CH2NC(CH3)NC adsorbed on Ir(111) / rev-vdW-DF2 / shortest C-Ir distance (adsorbate C, surface Ir): 1.99 angstrom / shortest N-Ir distance (adsorbate N, surface Ir): 2.02 angstrom / d_max(C-N) within the adsorbate: 1.44 angstrom / carbon–carbon bond length in the adsorbate: 1.49 angstrom
CH₃CCHC(CH₃)O adsorbed on IrAl(110) exposing both Al and Ir atoms / rev-vdW-DF2 / shortest C-Ir distance (adsorbate C, surface Ir): 1.94 angstrom / shortest O-Al distance (adsorbate O, surface Al): 1.82 angstrom / longest C-C bond length in the adsorbate: 1.51 angstrom / C–O bond length in the adsorbate: 1.35 angstrom